Compound; Symmetry; Case; Theory; Largest spin moment on one atom [μB]
Al3Ag3Co; R3m; (11-20) slab, d_slab = 5.7 Å; DFT (PBEsol); 1.453